YMoSe3 in P3m1, sheet, 2 layers by PBE+D3(BJ) → cleaving energy 0.52 J m⁻²
MgCd3O4 in Amm2, (010) surface, 12.9 Å film by LDA (remark: doubtful: it includes the strain energy of another functional's geometry) → surface energy per unit area 0.89 J m⁻²
CdHfO3 in C2/m by PBEsol → crystal density 8.295 g/cm3, length of lattice vector b 3.255 angstrom, unit-cell edge length c 7.249 angstrom, conventional unit-cell parameter β 106.7 deg, mean Hf–neighbor distance (6 nearest neighbors) 2.109 angstrom
TiP-type hafnium monophosphide, selenium atom occupying a phosphorus lattice site (Se_P) (site 2 of 2), sublattice concentration 1/16 by r²SCAN → substitution energy E_sub 0.98 eV
Hf2Mo2SeTe7 in Pm by LDA → computed band gap 0.00 eV
cubic CaSn3Se3S in Pm-3m, no. 221 by LDA → computed band gap 0.00 eV
tetragonal LaCoSi (lanthanum cobalt silicide) in P4/nmm, no. 129, (100) surface plane, d_slab = 4.1 Å by vdW-DF-C09 (remark: doubtful: the gap is so narrow that the bands may be crossed or inverted) → computed band gap 0.11 eV
Sr3Ca3Nb2O8 in Fmmm by r²SCAN → mixing energy relative to Ca3NbO4 and Sr3NbO4 in the Pm-3m structure 30.30 meV/atom
orthorhombic TaWCN in Pmm2, no. 25, phosphorus atom occupying a carbon lattice site (P_C), sublattice concentration 1/8 by PBEsol (remark: doubtful: the average over energy may be far from the value at the Fermi level itself, and can even change the other way) → electronic density of states near the Fermi level (within about 0.4 eV) 0.099 states/eV per atom
trigonal Zr2TaC3 (zirconium tantalum carbide) in P-3m1, no. 164 by r²SCAN → V/N 12.4 Å³/atom
platinum by MEAM (force field) → G_Hill 66.23 GPa, polycrystalline Young's modulus (Hill) 184.6 GPa, C11 358.6 GPa, C12 254.6 GPa, C44 77.83 GPa; vs measured: shear modulus 64 GPa (approximate, sample dependent), Young's modulus 170 GPa (polycrystal, wire), C11 347 GPa (fcc), C12 250.7 GPa (single crystal, 300 K), C44 76.5 GPa (single crystal, 300 K)
tetragonal RuIrO4 (ruthenium iridium oxide) in P-42_1m, no. 113, (100) surface plane, d_slab = 4.5 Å by r²SCAN → surface energy per unit area 2.02 J m⁻²
Ga2NAs in P3m1, neutral Ga vacancy (3-fold site), 36-atom cell, from the pure elements by PBEsol → energy of formation 0.90 eV
orthorhombic germanium(IV) oxide in C222_1, no. 20 by HSE06@PBE → computed band gap 5.33 eV; vs measured: GeO2 (rutile, P42/mnm): band gap 4.68 eV
CaF2 in Pnma, (010) surface, 7.1 Å film by HSEsol → E_vac − E_CBM 1.07 eV
orthorhombic PdNiGe2 (palladium nickel germanide) in Pmn2_1, no. 31, (100) surface plane, d_slab = 3.5 Å by LDA (remark: doubtful: it includes the strain energy of another functional's geometry) → surface energy per unit area 1.41 J m⁻²